Calculated properties

With r2SCAN+U, we obtain for KCo2O4 [I-4] a maximum local magnetic moment of 2.87 Bohr magnetons, a net magnetization of 0.10 T and an energy of the lowest non-ferromagnetic order relative to the ferromagnetic state of -452.4 meV per magnetic atom. Calculations on Pd(CN)2 [Cmmm] with HSEsol yield a calculated minimum direct band gap of 5.07 eV, a mass density of 2.60 g cm⁻³ and an energy above the convex hull of competing phases of 361 meV atom⁻¹. Calculations on copper monosulfide (CuS) [P4/nmm] with r2SCAN+rVV10 yield a ΔHf of -0.12 eV per atom. Experiment gives CuS (P63/mmc) a formation enthalpy of -53.1 kJ/mol, or -0.275 eV/atom (298 K). Calculations on L10 NiPd [P4/mmm] with DFT (PBE) yield a maximum local magnetic moment of 0.83 Bohr magnetons, a net magnetization of 0.48 T, a spin polarization ratio at the Fermi energy (absolute value) of 80 % and an energy of the lowest non-ferromagnetic order relative to the ferromagnetic state of 58 meV per magnetic atom. Calculations on δ-titanium mononitride with r2SCAN, for its lowest face yield a specific surface energy of 1.52 J/m^2 and a work function Φ of 2.75 eV. Experimentally, it has a work function of 3.75 eV. Calculations on Cr3O8 [P-1] with r2SCAN+U yield a magnetic moment per atom of 0.00 μ_B/atom. Calculations on NbPd2 [Immm] with r2SCAN meta-GGA yield a modulus of rigidity (G) of 80 GPa and an E of 212 GPa. With HSE06 hybrid DFT, we obtain for Na2FeH5 [Cm] a calculated minimum direct band gap of 2.63 eV.